{"compound": "Ca2GeS4", "space_group": "Fddd, #70", "system": "(0 0 1) surface plane, 11.3 Å film", "method": "DFT-PBEsol", "ionization potential [eV]": 6.10}
{"compound": "CFLaN2", "space_group": "P21/m, #11", "system": "(1 1 0) surface plane, 9.4 Å film", "method": "DFT-HSE06", "ionization potential [eV]": 6.03}
{"compound": "MgSn2Sb2", "space_group": "Cmc21", "system": "(010) surface, 8.6 Å film", "method": "DFT (LDA)", "ionization potential [eV]": 4.56}
{"compound": "Ga2NP", "space_group": "Pmc21, #26", "system": "(1 1 0) surface plane, 9.1 Å film", "method": "DFT-HSE06", "ionization potential [eV]": 5.82}
{"compound": "As2Ba3BiNa3", "system": "(10-10)-oriented slab, about 7 Å thick (on the ordered crystal's own axes), with Ca for the outermost Ba", "method": "HLE17", "ionization potential [eV]": 3.43}
{"compound": "Ba2Cu2O3", "system": "(100)-oriented slab, about 13 Å thick (on the ordered crystal's own axes), with Pb for the outermost Ba", "method": "DFT-HSE06", "ionization potential [eV]": 5.12}
{"compound": "LuO6ScY2", "space_group": "P-6m2, #187", "system": "(11-20) surface plane, 3.6 Å film", "method": "DFT-r2SCAN", "ionization potential [eV]": 5.52}
{"compound": "Al3As2P", "space_group": "P63mc, #186", "system": "(10-10) surface plane, 10.3 Å film", "method": "HSEsol", "ionization potential [eV]": 5.88}
{"compound": "GeLi2PbS3Se", "space_group": "Cm, #8", "system": "(0 1 0) surface plane, 18.4 Å film", "method": "HSE03", "ionization potential [eV]": 5.54}
{"compound": "ordered Cd0.2Zn0.8S0.8Se0.2", "space_group": "I-4m2, #119", "system": "(1 0 0) surface plane, 7.8 Å film", "method": "HISS", "ionization potential [eV]": 6.87}
{"compound": "ordered AgBS0.5Se1.5", "space_group": "C2, #5", "system": "(1 0 0) surface plane, 9.0 Å film", "method": "HLE17", "ionization potential [eV]": 6.91}
{"compound": "ordered Hg0.5Zn0.5S0.5Se0.5", "space_group": "P2221, #17", "system": "(1 1 0) surface plane, 8.1 Å film", "method": "DFT-r2SCAN", "ionization potential [eV]": 5.91}
{"compound": "melilite-type Ba2CuGe2O7", "system": "(1 0 0) surface plane, 12.7 Å film", "method": "r²SCAN+rVV10", "ionization potential [eV]": 4.14}
{"compound": "Mg2SSe2Zn", "space_group": "Cmc21, #36", "system": "(1 0 0) surface plane, 12.3 Å film", "method": "rev-vdW-DF2", "ionization potential [eV]": 6.22}
{"compound": "ordered Sn0.5Ge0.5Bi2Te4", "space_group": "P2/m, #10", "system": "isolated sheet, 2 layers", "method": "rVV10", "ionization potential [eV]": 5.11}
{"compound": "α-silver vanadium trioxide", "system": "(0 0 1) surface plane, 7.9 Å film", "method": "r²SCAN+D3(BJ)", "ionization potential [eV]": 6.91}
{"compound": "NaLiTe", "space_group": "Pnma", "system": "(010) surface, 6.8 Å film", "method": "rSCAN", "ionization potential [eV]": 5.06}
{"compound": "BaMgF4 (barium magnesium tetrafluoride)", "space_group": "Cmc21, #36", "system": "(0 1 0) surface plane, 21.9 Å film", "method": "BEEF-vdW", "ionization potential [eV]": 8.22}
{"compound": "Rb2AgTaS4", "space_group": "Fddd", "system": "(010) surface, 16.9 Å film", "method": "DFT-r2SCAN", "ionization potential [eV]": 5.03}
{"compound": "SrInClBr2", "space_group": "P21/m", "system": "(010) surface, 14.1 Å film", "method": "vdW-DF3-opt2", "ionization potential [eV]": 5.83}
{"compound": "HgSSn", "space_group": "P21/m, #11", "system": "(0 1 0) surface plane, 11.9 Å film", "method": "DFT-HSE06", "ionization potential [eV]": 4.23}
{"compound": "TlCO2H", "space_group": "Pnna, #52", "system": "(0 0 1) surface plane, 8.7 Å film", "method": "r²SCAN+SOC", "ionization potential [eV]": 6.47}
{"compound": "AgAlO2 (silver aluminium oxide)", "space_group": "I-42d, #122", "system": "(1 1 0) surface plane, 10.5 Å film", "method": "HISS", "ionization potential [eV]": 7.30}
{"compound": "SrZnO2", "space_group": "Pnma", "system": "(100) surface, 14.5 Å film", "method": "DFT (LDA)", "ionization potential [eV]": 4.88}